Formula; Symmetry; System; Functional; Remark; Result
Cu2NiIr; No. 25; -; DFT (r2SCAN); doubtful: it includes the strain energy of another functional's geometry; ΔH_f 0.10 eV/atom
VTiHfN3; No. 107; -; DFT (r2SCAN); -; ΔH_f -1.65 eV/atom
AlBN2; No. 156; under +0.75% shear between [1-100] and [11-20]; HSE06@PBE; -; calculated minimum vertical band gap 6.365 eV
Ga2In3P3As2; No. 44; under biaxial strain of +1.5% in the (010) plane, other dimensions fixed; DFT (LDA); doubtful: the gap is so narrow that the bands may be inverted; hole eff. mass (directional harmonic avg.) 0.060 m0